the gas-phase abstraction WF6 + SiH3 → WF5 + SiH3F by ωB97M-V//ωB97X-D3(BJ) (remark: this method missed its lab check on activation energies; strong spin-orbit coupling is left out) => activation enthalpy at 298 K (from separated reactants, doublet path) 27.8 kJ/mol